Calculated properties

When the etch step (*Si)SiF3 → *SiF + SiF2(g) (SiF2 leaving; once the site has reacted with 2 F2) on Si(111), with one F on each top Si atom (1.15 nm² cell) is calculated with RPBE//r2SCAN+rVV10 (remark: r2SCAN+rVV10 missed its lab check on barriers; an adsorbed atom starts beneath the surface; the saddle may be that of another motion), the reverse activation energy from the adsorbed products is 0.53 eV.